Simulation summary

TeSe3O8 in Ama2, -3% uniaxial strain along [010] | PET-OMat-S+D3(BJ) (machine-learned potential) | volume: 15 Å³ per atom
monoclinic Ba2Cu3AgO4 in C2/m, no. 12, +1% uniaxial strain along [010] | r2SCAN+rVV10 | theoretical minimum direct band gap: 1.822 eV